First-principles data

We ran SOGGA11 on Hf6NO (R-3) and found that its density of states within about 0.4 eV of the Fermi level is 0.525 states/eV per atom. When the point defect Hf_Sc (q = 0) in CaScHf2N4 (Imma, orthorhombic) (supercell of 32 atoms) is calculated with HSE12s, the density of states within about 0.4 eV of the Fermi level is 0.164 states/eV per atom. When the point defect Sc_W (q = 0) in Sc4WRu5 (P4/mmm, tetragonal) (supercell of 40 atoms) is calculated with PBEsol, the density of states within about 0.4 eV of the Fermi level is 0.644 states/eV per atom. When 1T-PtSe2 is calculated with r²SCAN+rVV10, the density of states within about 0.4 eV of the Fermi level is 0.213 states/eV per atom. When the point defect Sr_Ca in CaAu2Al (R-3m, rhombohedral) (1 in every 8 substituted) is calculated with PBEsol, the density of states within about 0.4 eV of the Fermi level is 0.454 states/eV per atom. When the point defect As_i (q = 0) in ordered Ca4As2.5P0.5 (I-4, tetragonal) (supercell of 28 atoms) is calculated with N12-SX, the density of states within about 0.4 eV of the Fermi level is 0.142 states/eV per atom. We ran PBEsol on the point defect Al_Zn in Au7Zn (Fm-3m, cubic) (1 in every 4 substituted) and found that its density of states within about 0.4 eV of the Fermi level is 0.311 states/eV per atom. We ran PBEsol on Sr2Zn4AlSn3 (P-4m2, tetragonal) and found that its density of states within about 0.4 eV of the Fermi level is 0.240 states/eV per atom. When the point defect Cu_Si (q = 0) in Zr2Cu2GeSiSb2 (P-4m2, tetragonal) (supercell of 32 atoms) is calculated with r2SCAN, the density of states within about 0.4 eV of the Fermi level is 0.259 states/eV per atom. When Ta2Rh5Ni (Pbam) is calculated with optB86b-vdW, the density of states within about 0.4 eV of the Fermi level is 0.655 states/eV per atom. We ran r2SCAN on the point defect Ag_Rh in Y3IrRhPtZn3 (P3, trigonal) (1 in every 6 substituted) and found that its density of states within about 0.4 eV of the Fermi level is 0.535 states/eV per atom. We ran MS-PBEl on SrZn2GaPb (Fmm2, orthorhombic) and found that its density of states within about 0.4 eV of the Fermi level is 0.266 states/eV per atom. When the point defect Cd_Bi in Zr6PdBi2 (P31m, trigonal) (1 in every 6 substituted) is calculated with r2SCAN, the density of states within about 0.4 eV of the Fermi level is 0.795 states/eV per atom. We ran HSE06 on the point defect Pd_Cu in Ti3WCu2 (P4/mmm, tetragonal) (6.25% Pd doping) and found that its density of states within about 0.4 eV of the Fermi level is 0.822 states/eV per atom. When Sc2SbBi (P6_3/mmc, hexagonal) is calculated with HSE03, the density of states within about 0.4 eV of the Fermi level is 0.179 states/eV per atom, the shear modulus (Hill average) is 39.49 GPa, the Young's modulus (Hill average) is 99.13 GPa, the elastic constant C11 is 106.7 GPa, the elastic constant C12 is 42.12 GPa and the elastic constant C13 is 49.42 GPa. We ran PBEsol on the point defect Ni_Co in FeCo2Ga (Fm-3m, cubic) (1 in every 16 substituted) and found that its density of states within about 0.4 eV of the Fermi level is 0.577 states/eV per atom, its spin polarisation near the Fermi level is -29.62 %, its net spin moment of the cell is 40.52 μB and its largest spin moment on one atom is 2.786 μB.